Computed values

formula	symmetry	method	E_f [eV/atom]
orthorhombic BaLaMnSe4	Cmcm	r2SCAN+rVV10	-1.73